Computed values

[HSE06] alpha-N4Si3 (space group P31c), Sc_{Si}, 6c site, 4-fold coordinated by nitrogen, average site–N distance 1.74 Å (remark: this charge state isn't settled): nearest-neighbour distance d_NN of Sc (neighbour: N), charge +1 = 2.00 angstrom, displacement of Sc from the lattice site in charge state +1 = 1.66 angstrom, nearest-neighbour distance d_NN of Sc (neighbour: N), charge -1 = 1.97 angstrom, displacement of Sc from the lattice site in charge state -1 = 0.14 angstrom, nearest-neighbour distance d_NN of Sc (neighbour: N), charge -3 = 1.98 angstrom, displacement of Sc from the lattice site in charge state -3 = 0.15 angstrom
[HSE06] sinoite (N2OSi2), Sc_{Si}: nearest-neighbour distance d_NN of Sc (neighbour: N), charge -3 = 2.03 angstrom, displacement of Sc from the lattice site in charge state -3 = 0.49 angstrom